Calculated properties

[hybrid DFT (HSE06)] Pb3CdS2Se2 (R-3m), (10-10) surface, 6.0 Å film: VBM depth below vacuum = 5.2 eV
[HSE12] monoclinic Tl₂ZrBr₆ (001) (#12), d_slab = 12.2 Å: VBM depth below vacuum = 7.5 eV